crystal; symmetry; system; theory; remark; directionally averaged tensile surface stress [N/m]
monoclinic Cs₅FeO₄; No. 14; (100) surface plane, Cs-terminated, with O and Cs beneath; r2SCAN+U+rVV10; The ionisation energy lies outside the usual range, so it may be wrong; 0.4
orthorhombic WMn₂B₄; No. 71; (001) surface plane, Mn-terminated, with B beneath; DFT (r2SCAN); -; 0.7
monoclinic Y₂Pt₆Al; No. 12; (100) surface plane, Y-terminated, with 2 Pt beneath; DFT (r2SCAN); -; 1.7
cubic PbLa₃I₃; No. 214; (211) surface plane, terminated by I (out of PbLa₃I₃), with half a layer of La₄I₄, PbLa₃I₂ (out of PbLa₃I₃) and Pb₂La₂I₂ beneath; r2SCAN+rVV10; -; 0.1
CeAu4Si2; Cmmm; (110) surface, ending in half a plane of Ce over Au; DFT (r2SCAN); -; 1.5
tetragonal CaNiAl₆; No. 123; (102) surface plane, Al-terminated, with 2 Al beneath; DFT (r2SCAN); -; 0.5
cubic rubidium hexaiodopalladate(IV); No. 225; (111) surface plane, RbI₃-terminated, with Pd beneath; r2SCAN+rVV10; -; 0.1
monoclinic magnesium tungsten oxide; No. 13; (111̄) surface plane, O-terminated, with O and MgWO₂ beneath; DFT (r2SCAN); -; 0.8
orthorhombic RbAuUSe₃; No. 63; (011) surface plane, Au-terminated, with Se beneath; r2SCAN+rVV10; -; 0.2
tetragonal beryllium sulphide; No. 136; (001) surface plane, BeS-terminated, with BeS beneath; DFT (r2SCAN); -; 0.0
AgSeS2O8; C2/m; (10-1) surface, ending in O over 2 O; r2SCAN+rVV10; -; -0.2
orthorhombic La₅Ge₆; No. 65; (001) surface plane, terminated by half a layer of La₂Ge₄, with La₃Ge₂ beneath; DFT (r2SCAN); -; 0.9
ZnB9N; R-3m; (10-11) surface, ending in 3 B over B; DFT (r2SCAN); -; -0.2
tetragonal La₅Ir₄Sn₁₀; No. 127; (100) surface plane, terminated by half a layer of LaSn₂, with Ir, Sn, La, Sn, Sn, La, Sn, Ir, Ir, Sn, La, Sn, Sn, La, Sn, Ir, LaSn₂ and Ir beneath; DFT (r2SCAN); -; 1.3
monoclinic K₂MoO₃S; No. 12; (100) surface plane, K-terminated, with O beneath; DFT (r2SCAN); -; -0.1
monoclinic Ca₅SnTe₆; No. 12; (131) surface plane, Ca₅SnTe₆-terminated, with Ca₅SnTe₆ beneath; r2SCAN+rVV10; -; 0.6
orthorhombic Sn₂IF₃; No. 63; (172) surface plane, Sn₂IF₃-terminated, with Sn₂IF₃ beneath; DFT (r2SCAN); -; 0.0
orthorhombic Ag₂HgGeO₄; No. 42; (010) surface plane, terminated by half a layer of Ag, with O beneath; DFT (r2SCAN); -; 0.8
monoclinic Rb₂PuO₂Cl₄; No. 12; (110) surface plane, Cl-terminated, with Rb beneath; r2SCAN+rVV10; -; 0.1
hexagonal SrIn₃; No. 194; (101̄0) surface plane, terminated by 2 In, with In beneath; DFT (r2SCAN); -; -0.8
CsCl-type CaPd; -; (100) surface plane, terminated by half a layer of Pd, with Ca beneath; DFT (r2SCAN); -; -1.0
NaMnF4; P21/c; (010) surface, ending in F over F; r2SCAN+U; -; 0.3
monoclinic FePSe; No. 14; (010) surface plane, PSe-terminated, with Fe beneath; DFT (r2SCAN); -; -0.4
Sc2Se3; C2/m; (10-1) surface, ending in Sc2Se3 over Sc2Se3; DFT (r2SCAN); -; 0.9
orthorhombic RuSbAs; No. 31; (100) surface plane, RuSbAs-terminated, with RuSbAs beneath; DFT (r2SCAN); -; 1.0
tetragonal Y₃ScAg₄; No. 123; (110) surface plane, Y₃ScAg₄-terminated, with Y₃ScAg₄ beneath; DFT (r2SCAN); -; 1.0
monoclinic LaRuSi₂; No. 11; (001) surface plane, Si-terminated, with La beneath; DFT (r2SCAN); -; -0.1
rhombohedral BaNi₂(AsO₄)₂; No. 148; (0001) surface plane, terminated by half a layer of Ba, with O beneath; r2SCAN+U; -; -0.3
orthorhombic stannous tungstate; -; (110) surface plane, O-terminated, with O, O, W and O beneath; DFT (r2SCAN); -; -0.4
CeYbS3; Cmcm; (011) surface, ending in S over S, S and Ce2Yb2; DFT (r2SCAN); -; 1.2
Mg13Al14; Im-3m; (211) surface, ending in Al over Mg2Al2; DFT (r2SCAN); -; 0.8
triclinic Ta₆S; No. 2; (001) surface plane, TaS-terminated, with Ta beneath; DFT (r2SCAN); -; 3.3